Calculations on a vacant As site in monoclinic SiAs (C2/m) (most favourable growth environment for this defect, position 4i, (x, y, z) = (0.35, 0, 0.95)) with r2SCAN+rVV10 with HSE06 band edges (remark: further charges may be stable) yield a defect formation enthalpy with the Fermi energy at midgap of 2.30 eV. Calculations on the Zn self-interstitial in triclinic K2Zn(H2P2O7)2·2H2O (P-1) (under the most favorable growth conditions for the defect) with r2SCAN with HSE06 band edges (remark: further charges may be stable) yield a defect formation enthalpy with the Fermi energy at midgap of 4.19 eV. With r2SCAN with HSE06 band edges, we obtain for O on P's site in Ca3InP3 (Pnma) (site 4c at 0.1 0.25 0.89, in the growth that favours it most) (remark: further charges may be stable) a defect formation enthalpy with the Fermi energy at midgap of 1.55 eV. Calculations on the F self-interstitial in orthorhombic BaF2 (Pnma) (under the most favorable growth conditions for the defect) with r2SCAN with HSE06 band edges yield a defect formation enthalpy with the Fermi energy at midgap of -0.74 eV.